Calculated properties

When rhombohedral InGa6P5As2 (R3m, rhombohedral) is calculated with GGA-PBEsol, the hole mass (harmonic mean over directions) is 0.215 m_e. When orthorhombic Ge2SnSiO8 (Pmmm, orthorhombic) is calculated with GGA-PBEsol, the hole mass (harmonic mean over directions) is 1.430 m_e. When triclinic Cd2Mn2SSe3 (P1, triclinic) (+2.4% uniaxial deformation along [001], cell otherwise fixed) is calculated with HSE06, the hole mass (harmonic mean over directions) is 0.645 m_e and the largest spin moment on one atom is 4.503 μB. We ran LDA on monoclinic Ag4SiGeS6 (Cm, monoclinic) (8 GPa) and found that its hole mass (harmonic mean over directions) is 0.790 m_e. When trigonal MgZnSi2O6 (P3m1, trigonal) (in the CdZnSi2O6 lattice) is calculated with GGA-PBEsol, the hole mass (harmonic mean over directions) is 1.360 m_e and the median energy of the optical transitions is 8.554 eV. When CBr2Se4 (Pna21) is calculated with rVV10, the hole mass (harmonic mean over directions) is 3.278 m_e. When CdP2 (Pna21) is calculated with GLLB-SC, the hole mass (harmonic mean over directions) is 0.591 m_e. When Cs2InCl5 (P4/mmm) (+1% uniaxial strain along [100]) is calculated with LDA (remark: doubtful), the hole mass (harmonic mean over directions) is 1.851 m_e. When monoclinic SiO2 (silica) (P2_1/c, monoclinic) is calculated with HSE06 (remark: doubtful), the hole mass (harmonic mean over directions) is 2.745 m_e. When rhombohedral MgAl2Se4 (R-3m, rhombohedral) is calculated with r2SCAN+rVV10, the hole mass (harmonic mean over directions) is 0.781 m_e. We ran SCAN on monoclinic BeGePSb (Cc, monoclinic) and found that its hole mass (harmonic mean over directions) is 0.165 m_e. We ran GGA-PBEsol on MgGaSiN3 (Cc) (remark: doubtful) and found that its hole mass (harmonic mean over directions) is 1.307 m_e. When C6H14F2N2O10Sn2 (P-1) (at 2 GPa) is calculated with GLLB-SC (remark: doubtful), the hole mass (harmonic mean over directions) is 2.381 m_e. When Li2CrBr4 (C2/m) is calculated with GGA-PBEsol, the hole mass (harmonic mean over directions) is 3.208 m_e and the largest spin moment on one atom is 3.390 μB. We ran vdW-DF on rhombohedral Li2CaMgI6 (R3, rhombohedral) and found that its hole mass (harmonic mean over directions) is 0.845 m_e. When CaTeO4 (I41/a) is calculated with PBEsol+D3(BJ) (remark: doubtful), the hole mass (harmonic mean over directions) is 1.925 m_e.